- NiIrTe$_{6}$ (R$\bar{3}$): DFT (r2SCAN) V$_{zz}$(Ni) -1.34 ×10²¹ V/m², asymmetry parameter η of the Ni EFG tensor 0.00, size of the Ni NMR quadrupolar coupling C$_{Q}$ 5.25 MHz, highest ν$_{NQR}$(Ni) 2.62 MHz, V$_{zz}$(Te) -17.2 ×10²¹ V/m², asymmetry parameter η of the Te EFG tensor 0.59
- Sc2FePdC (P4/mmm): DFT (r2SCAN) V$_{zz}$(Sc) -7.98 ×10²¹ V/m², asymmetry parameter η of the Sc EFG tensor 0.18, size of the Sc NMR quadrupolar coupling C$_{Q}$ 42.4 MHz, highest ν$_{NQR}$(Sc) 9.06 MHz, V$_{zz}$(Fe) -11.4 ×10²¹ V/m², asymmetry parameter η of the Fe EFG tensor 0.00